Q: What does r²SCAN give for dicopper antimonide in P4/nmm, no. 129?
A: The net spin moment is 0.00 Bohr magnetons per atom.